DFT results

Calculations on Sc4InAlN6 [C2/m] with PBEsol (remark: without LO-TO splitting) yield a highest optical phonon frequency at Γ of 640 1/cm.